{"formula": "germanium nitride (Ge3N4)", "sg": "P31c, No. 159", "case": "+3.6% biaxial strain in the (11-20) plane", "xc": "HSEsol", "calculated smallest direct gap [eV]": 3.339}
{"formula": "ordered BeHgS0.5Te1.5", "sg": "Pmm2, No. 25", "case": "-2% biaxial strain in the (001) plane", "xc": "HSE06 hybrid DFT", "longest distance from Hg to its first shell of neighbours [Å]": 2.786, "strain normal to the (001) plane [%]": 2.042}
{"formula": "M'-gadolinium tantalate", "case": "-1% biaxial strain in the (001) plane", "xc": "DFT (PBEsol)", "remark": "without LO-TO splitting", "top optical phonon [cm⁻¹]": 801}
{"formula": "Ta4SiC2As", "sg": "P-6m2, No. 187", "xc": "r2SCAN meta-GGA", "energy of formation [eV per atom]": -0.64}